Simulation summary

HF adsorbed on bare ZrN(100), coverage 0.73 per nm², reacted: split into F (on Zr) and H (on Zr), 1 F-H bond opened by rev-vdW-DF2 (remark: the same calculation in r2SCAN+rVV10 missed its lab check) -> reactive adsorption energy from the gas (negative if exothermic) -2.30 eV